DFT results

With HSE06+D3(BJ), we obtain for a sheet of Ga5In3S4Se4 [Pm, #6] (2-layer-thick film) (remark: doubtful) an ionization potential (IP) of 6.11 eV.
Calculations on the B3InN4(11-20) surface [P3m1, #156] (thickness t = 4.1 Å) with DFT-HSE06 yield an ionization potential (IP) of 5.55 eV.
Calculations on As substituting for Se (site 3 of 3) in a sheet of In4Se3S (1 in 12) with DFT-PBEsol (remark: doubtful) yield an ionization potential (IP) of 5.76 eV.
With DFT (LDA), we obtain for the CdSb2Sn(110) surface [I-42d, #122] (thickness t = 18.4 Å) an ionization potential (IP) of 4.61 eV.
Calculations on the CGe9(100) surface [Imm2, #44] (thickness t = 7.7 Å) with DFT-HSE06 yield an ionization potential (IP) of 4.81 eV.
With HSE03, we obtain for a sheet of MgV2O2F8 an ionization potential (IP) of 11.02 eV.
Calculations on the BaCdOS(11-20) surface [P63mc, #186] (thickness t = 8.3 Å) with HISS yield an ionization potential (IP) of 5.59 eV.
With DFT-r2SCAN, we obtain for the BiNY2(100) surface [P4/nmm, #129] (thickness t = 9.0 Å) an ionization potential (IP) of 3.32 eV.